Computed values

According to r2SCAN, Ta₂PdPt₆ [C2/m, #12] has an occupation n_5d per Ta atom of 3.8, an EF-referenced center of mass of the occupied Ta 5d partial DOS of -3.76 eV, an occupation n_4d per Pd atom of 9.2, an EF-referenced center of mass of the occupied Pd 4d partial DOS of -3.88 eV, an occupation n_5d per Pt atom of 8.9 and an EF-referenced center of mass of the occupied Pt 5d partial DOS of -3.79 eV. According to r2SCAN, Sr2NiZn6Ga [R-3m] has an occupation n_3d per Ni atom of 9.1, an EF-referenced center of mass of the occupied Ni 3d partial DOS of -1.90 eV, an occupation n_3d per Zn atom of 10, an EF-referenced center of mass of the occupied Zn 3d partial DOS of -7.51 eV, an occupation n_4s per Ga atom of 1.6 and an EF-referenced center of mass of the occupied Ga 4s partial DOS of -6.64 eV.